Compound & Symmetry & Theory & Remark & Mixing enthalpy with respect to I-42m Cu₂ZnSnS₄ and I-42m Ag₂ZnSnS₄ [meV/atom] \\
\hline
SnZnAgCuS₄ & I-4 & LDA & doubtful: it includes the strain energy of another functional's geometry & 0.374 \\